DFT results

AuGaO2 (space group #166) (T = 300 K) was studied in r²SCAN, where its third-order force as a percentage of the second-order force for classical thermal displacements equals 16, its four-phonon share of heat-carrying phonon scattering in per cent equals 13 and its tunnelling contribution as a percentage of thermal conductivity equals 1.

Sr2MgP2 (space group #36) (T = 600 K) was studied in r2SCAN+rVV10, where its third-order force as a percentage of the second-order force for classical thermal displacements equals 23, its four-phonon share of heat-carrying phonon scattering in per cent equals 8 and its tunnelling contribution as a percentage of thermal conductivity equals 10.